Simulation summary

* MgZnO2 (Pmc21) with Nb on 12.5% of the Mg sites (2.6×10²¹ cm⁻³), ordered alloy, periodic array of neutral dopants, at the undoped r2SCAN lattice, no spin-orbit coupling: r2SCAN (remark: the same calculation in HSE06 missed its lab check) a-axis optical mass m*_opt (undoped host, rigid bands, same electron concentration) 0.591 m0, electron optical effective mass along b from the rigid bands of the pristine host at equal carrier density 0.612 m0, c-axis optical effective mass of the undoped host at the same electron density in the rigid-band approximation 0.599 m0
* MgZnO2 (Pmc21) with Al on 3.12% of the Mg sites (6.6×10²⁰ cm⁻³), ordered alloy, periodic array of neutral dopants, at the undoped r2SCAN lattice, no spin-orbit coupling: r2SCAN (remark: the same calculation in HSE06 missed its lab check) a-axis optical mass m*_opt (undoped host, rigid bands, same electron concentration) 0.429 m0, electron optical effective mass along b from the rigid bands of the pristine host at equal carrier density 0.448 m0, c-axis optical effective mass of the undoped host at the same electron density in the rigid-band approximation 0.439 m0
* MgZnO2 (Pmc21) with Sb on 3.12% of the Zn sites (6.6×10²⁰ cm⁻³), ordered alloy, periodic array of neutral dopants, at the undoped r2SCAN lattice, site symmetry m, no spin-orbit coupling: TASK on r²SCAN geometries (remark: the same calculation in HSE06 missed its lab check; another form is close in energy, and other methods may prefer it) a-axis optical mass m*_opt (undoped host, rigid bands, same electron concentration) 0.446 m0, electron optical effective mass along b from the rigid bands of the pristine host at equal carrier density 0.473 m0, c-axis optical effective mass of the undoped host at the same electron density in the rigid-band approximation 0.458 m0